Simulation summary

| Formula | Case | Method | Remark | NQCC C_Q for ¹⁷O [MHz] |
|---|---|---|---|---|
| amorphous InGaZnO4 of low density (5.53 g/cm³) | O atom (bonded to 2 Ga; to 2 Ga and 1 Zn without the defect; 2.57 Å from the defect) at an O vacancy (charge +2; the missing O was bonded to 1 In, 2 Ga and 1 Zn; nearest metals In at 2.4 Å, Ga at 2.5 Å, Zn at 2.5 Å, Ga at 2.7 Å and Ga at 3.3 Å) | HSE06 on r2SCAN geometries | such values missed their lab check; a learned potential made the glass; the sign means little, as η is near 1 | 4.91 |